Task: estimate the DFT-r2SCAN result for As on Si's site with added H near the interface of HfO2/SiO2 on Si0.75Ge0.25(001) strained to Si (3.1 Å into the Si0.75Ge0.25 from interface 1, the upper (001) face of Si0.75Ge0.25 against SiO2) (remark: one site in one model; the passivant doesn't stay bonded at the defect; not checked against measurements).
Answer: Eb (>0 bound) vs. interstitial H at 6.6 Å in Si0.75Ge0.25, EF = E_VBM(Si0.75Ge0.25) 0.22 eV, Eb (positive = bound) vs. H_i at 6.6 Å depth in Si0.75Ge0.25, EF = (EV + EC)/2 of Si0.75Ge0.25 0.79 eV and energy gained by moving H from an interstitial site 6.6 Å into Si0.75Ge0.25 to the bound site, EF at the conduction-band edge of Si0.75Ge0.25 0.81 eV